AgCuI2 in I-42d / r²SCAN+D4, averaged at 300 K / avg. m$_h$*: 0.96 m_0
CaAgP (calcium silver phosphide) in #194 / r²SCAN+rVV10, averaged at 300 K / avg. m$_h$*: 0.169 m_0
Cd$_2$SnSe$_4$ (cadmium tin selenide) in #111 / r²SCAN+rVV10, averaged at 300 K / avg. m$_h$*: 0.98 m_0
NaZnP (sodium zinc phosphide) in #62 / a calculation of effective masses (r²SCAN on HSE06's structure, without spin-orbit coupling) / avg. m$_h$*: 0.80 m_0 / DOS effective mass of electrons m$_{de}$: 1.10 m_0 / electron effective mass in the lightest direction: 0.24 m_0 / electron effective mass in the heaviest direction: 1.17 m_0 / energy separation to the next conduction band at the CBM: 0.02 eV / valence-band DOS effective mass: 1.26 m_0
NaMgBi in P4/nmm / r²SCAN+rVV10, averaged at 300 K / avg. m$_h$*: 0.37 m_0
Li4Sr3Si2N6 in C2/m / r²SCAN, averaged at 300 K / avg. m$_h$*: 0.92 m_0
Zn$_2$VN$_3$ (zinc vanadium nitride) in #36 / r²SCAN, averaged at 300 K / avg. m$_h$*: 1.22 m_0
TaMoSe3Br in P3m1 / r²SCAN+D4, averaged at 300 K / avg. m$_h$*: 1.24 m_0
CrPS in #31 / r²SCAN+rVV10, averaged at 300 K / avg. m$_h$*: 0.56 m_0
TlCuZrS$_3$ (thallium copper zirconium sulfide) in #63 / a calculation of effective masses (r²SCAN on HSE06's structure, without spin-orbit coupling) / avg. m$_h$*: 0.75 m_0 / DOS effective mass of electrons m$_{de}$: 1.15 m_0 / electron effective mass in the lightest direction: 0.34 m_0 / electron effective mass in the heaviest direction: 3.32 m_0 / energy separation to the next conduction band at the CBM: 0.23 eV / valence-band DOS effective mass: 1.83 m_0
Li$_8$CeO$_6$ (lithium cerium oxide) in #148 / r²SCAN, averaged at 300 K / avg. m$_h$*: 2.82 m_0
Pb4Se3Cl2 in P-3m1 / r²SCAN+rVV10, averaged at 300 K / avg. m$_h$*: 0.55 m_0
wurtzite cadmium(II) oxide / a calculation of effective masses (r²SCAN on HSE06's structure, without spin-orbit coupling) / avg. m$_h$*: 1.69 m_0 / DOS effective mass of electrons m$_{de}$: 0.06 m_0 / electron effective mass in the lightest direction: 0.07 m_0 / electron effective mass in the heaviest direction: 0.09 m_0 / energy separation to the next conduction band at the CBM: 4.42 eV / valence-band DOS effective mass: 2.68 m_0; vs measured: CdO (Fm-3m): electron mass 0.14 m_e
Li$_6$CaCd$_2$O$_6$ (lithium calcium cadmium oxide) in #148 / r²SCAN, averaged at 300 K / avg. m$_h$*: 2.71 m_0
Ga2AsSeBr in Cmc21 / r²SCAN, averaged at 300 K / avg. m$_h$*: 0.86 m_0
beta-manganese(II) selenide / r²SCAN+rVV10, averaged at 300 K / avg. m$_h$*: 4.14 m_0
InBr (indium monobromide) in #63 / r²SCAN, averaged at 300 K / avg. m$_h$*: 0.31 m_0
ordered Cd$_{0.75}$Zn$_{0.25}$GeO$_3$ in #146 / r²SCAN, averaged at 300 K / avg. m$_h$*: 4.54 m_0
Li$_6$CaPb$_2$O$_6$ (lithium calcium lead oxide) in #148 / r²SCAN, averaged at 300 K / avg. m$_h$*: 5.17 m_0
LiHSe (lithium hydroselenide) in #40 / r²SCAN, averaged at 300 K / avg. m$_h$*: 0.90 m_0
Si$_{12}$O$_{23}$ in #1 / r²SCAN, averaged at 300 K / avg. m$_h$*: 0.88 m_0
Tl$_2$PbHfSe$_4$ (thallium lead hafnium selenide) in #15 / r²SCAN+rVV10, averaged at 300 K / avg. m$_h$*: 0.32 m_0
sulvanite-type Cu3TaS4 in P-43m / r²SCAN, averaged at 300 K / avg. m$_h$*: 1.02 m_0
Sr$_2$GaNbO$_6$ (strontium gallium niobium oxide) in #139 / r²SCAN+rVV10, averaged at 300 K / avg. m$_h$*: 2.07 m_0
Si2AsH in Pnma / r²SCAN+D4, averaged at 300 K / avg. m$_h$*: 1.22 m_0
Li$_2$(OH)F in #107 / r²SCAN+rVV10, averaged at 300 K / avg. m$_h$*: 10.80 m_0
CsSn$_2$Br$_5$ (cesium tin bromide) in #140 / r²SCAN+rVV10, averaged at 300 K / avg. m$_h$*: 2.82 m_0
AuTe2Br in Cmcm, #63 / r²SCAN+rVV10, averaged at 300 K / avg. m$_h$*: 1.15 m_0
InSnSeCl in #31 / r²SCAN, averaged at 300 K / avg. m$_h$*: 0.31 m_0
TlOH (thallous hydroxide) in #36 / a calculation of effective masses (r²SCAN on HSE06+D3's structure, without spin-orbit coupling) / avg. m$_h$*: 0.74 m_0 / DOS effective mass of electrons m$_{de}$: 1.10 m_0 / electron effective mass in the lightest direction: 0.34 m_0 / electron effective mass in the heaviest direction: 0.60 m_0 / energy separation to the next conduction band at the CBM: 0.80 eV / valence-band DOS effective mass: 1.16 m_0
InTe in C2/m / r²SCAN+rVV10, averaged at 300 K / avg. m$_h$*: 1.33 m_0; vs measured: InTe (tetragonal, I4/mcm): hole mass 0.26 m_e
NbSe2Br2 in C2/m / a calculation of effective masses (r²SCAN on HSE06+D3's structure, without spin-orbit coupling) / avg. m$_h$*: 1.75 m_0 / DOS effective mass of electrons m$_{de}$: 4.37 m_0 / electron effective mass in the lightest direction: 0.25 m_0 / electron effective mass in the heaviest direction: 7.53 m_0 / energy separation to the next conduction band at the CBM: 1.06 eV / valence-band DOS effective mass: 3.16 m_0